DFT results

compound, space group, theory, result
La1 O4 Ta1, Cmc21, HSEsol, calculated band gap 4.89 eV
Co6 Ta1 Ti1, P4/mmm, GGA-PBEsol, volume 11.2 Å³/atom